According to HSE06 hybrid DFT, the W_{Hf} defect in hafnia (Pca21) (charge -3, spin 1/2, about C1 symmetry, nucleus: W with 5 O at 2.03 to 2.32 Å and 1 Hf at 2.92 Å, part of the defect and with the most spin) (remark: transition-metal guests' couplings missed their lab check; much of the isotropic part may be the PAW potential's error; the PAW potential made test molecules' isotropic parts too large; the electron may be partly the host's own; the orbital term is left out, and may be large; the isotropic part lacks core polarization; in a test radical the isotropic part was over 25% off the all-electron value) has an isotropic hyperfine parameter a for ¹⁸³W of -80.1 MHz.